First-principles data

At the PET-OMat-S (machine-learned potential) level, NiTa (P2$_1$/m, #11) (remark: without LO-TO splitting) shows a top zone-centre optical mode of 228 cm⁻¹.
According to PBEsol, Ca$_2$SrAs$_2$ (P-3m1, #164) (-1.2% biaxial strain parallel to (0001)) (remark: without LO-TO splitting) has a top zone-centre optical mode of 222 cm⁻¹.
According to PBEsol, Co$_3$KCs$_2$Se$_6$ (C2/m, #12) (+2.4% biaxial strain parallel to (100)) (remark: without LO-TO splitting) has a top zone-centre optical mode of 264 cm⁻¹.
According to r2SCAN, Ga$_5$Ti$_3$ (Pmmm, #47) (remark: without LO-TO splitting) has a top zone-centre optical mode of 310 cm⁻¹.